## La₃VO₆ (Cmc2₁)
PBE+U results
E_f: -3.53 eV per atom

## PbSe (lead(II) selenide) (Cmcm)
r2SCAN results
average electron effective mass: 0.15 m₀
observed: PbSe (Fm-3m): electron mass 0.3 m_e (density-of-states)

## Al4PAs3 (Pmm2), +1.5% biaxial strain in the (001) plane
r2SCAN results
remark: doubtful
average electron effective mass: 0.33 m₀

## HfMoO₅ (Pm)
PBE results
E_f: -2.53 eV per atom

## GeBi3SbTe7 (P3m1), at 1 GPa
PBE results
theoretical direct gap E_g,dir: 0.286 eV

## Si3CGe2 (P3m1), -1.5% biaxial strain in the (10-10) plane, other dimensions held
PBEsol results
mean distance to the closest neighbouring atom: 2.126 Å
minimum first-shell distance around Ge: 2.281 Å
longest Ge–neighbour distance in the first coordination sphere: 2.343 Å

## hcp Cu (P63/mmc)
revPBE results
density of states within about 0.2 eV of the Fermi energy: 0.315 states/eV per atom
Fermi-surface average of v_F: 10.32 10⁵ m/s

## BaTiO₃ (barium titanium oxide) (Pm-3m), cell parameters taken from PbTiO₃
PET-MAD-S 1.6 (machine-learned potential) results
modulus of rigidity (Hill average): 130.3 GPa
Young's modulus (Voigt–Reuss–Hill average): 322.1 GPa
elastic stiffness coefficient c11: 363.9 GPa
elastic stiffness coefficient c12: 122.7 GPa
elastic stiffness coefficient c44: 137.2 GPa
ν (Hill average): 0.236
observed: unstrained BaTiO3 (P4mm): shear modulus 38 GPa (ceramic, 298 K, about 99% dense, ultrasonic); unstrained BaTiO3 (cubic, Pm-3m): Young's modulus 120 GPa (ceramic, above Tc), C11 214 GPa, C12 140 GPa, C44 119 GPa; unstrained BaTiO3 (tetragonal, P4mm): Poisson's ratio 0.332 (293 K, polycrystal average from single-crystal data)

## TlAg₃O₂ (R-3m), at p = 7.5 GPa
PBEsol results
V/N: 17.5 Å^3/atom

## MnZn₂Te₃ (Cm), +1.6% strain along the [100] axis, no transverse cell relaxation
PBE results
mean distance to the closest neighbouring atom: 2.693 Å
minimum first-shell distance around Te: 2.685 Å
longest Te–neighbour distance in the first coordination sphere: 2.733 Å

## MoC (P63/mmc), at 10 GPa
PBE results
V/N: 10.2 Å^3/atom

## WVS₄, 2D form, +2.4% in-plane biaxial strain
PBE results
vacuum work function: 5.99 eV